{"compound": "Ba4Ga8Ge15", "space_group": "I-42m, #121", "system": "P_Ge", "method": "the study of a defect (r²SCAN, against HSE06's band edges)", "defect formation energy E_f (E_F at midgap, most favorable chemical potentials) [eV]": 0.08}
{"compound": "MgHfO3", "space_group": "Pna21", "system": "interstitial Cl", "method": "the study of a defect (r²SCAN, against HSE06's band edges)", "defect formation energy E_f (E_F at midgap, most favorable chemical potentials) [eV]": 4.65, "Cl_i formation energy (E_F at midgap, elemental Cl reference) [eV]": 3.45}
{"compound": "AgBS2", "space_group": "I-42d, #122", "system": "Be_B", "method": "the study of a defect (r²SCAN+rVV10, against HSE06's band edges)", "defect formation energy E_f (E_F at midgap, most favorable chemical potentials) [eV]": -0.27}
{"compound": "WTeSe", "space_group": "P63mc", "system": "interstitial H", "method": "the study of a defect (r²SCAN+rVV10, against HSE06's band edges)", "defect formation energy E_f (E_F at midgap, most favorable chemical potentials) [eV]": 1.34}
{"compound": "Cd2RuCl6", "space_group": "Pnnm, #58", "system": "H_i", "method": "the study of a defect (r²SCAN+rVV10, against HSE06's band edges)", "defect formation energy E_f (E_F at midgap, most favorable chemical potentials) [eV]": 1.78}
{"compound": "NaInO2", "space_group": "R-3m, #166", "system": "H_i", "method": "the study of a defect (r²SCAN, against HSE06's band edges)", "defect formation energy E_f (E_F at midgap, most favorable chemical potentials) [eV]": 0.30}
{"compound": "Si", "system": "H_i", "method": "the study of a defect (r²SCAN, against HSE06's band edges)", "defect formation energy E_f (E_F at midgap, most favorable chemical potentials) [eV]": 2.07}
{"compound": "Ca3Sc4O9", "space_group": "C2/m, #12", "system": "Cu_i", "method": "the study of a defect (r²SCAN, against HSE06's band edges)", "defect formation energy E_f (E_F at midgap, most favorable chemical potentials) [eV]": 1.75, "Cu_i formation energy (E_F at midgap, elemental Cu reference) [eV]": 1.75}